DFT results

DFT (PBEsol) run on SnSi4C5 (#156), neutral carbon antisite on the silicon site (site 2 of 4), relative to the pure elements, supercell of 40 atoms finished: formation energy = 4.47 eV
r²SCAN+D3(BJ) run on monoclinic arsenic(III) telluride, nanosheet, 1L finished: hole mass (harmonic mean over directions) = 0.242 m_e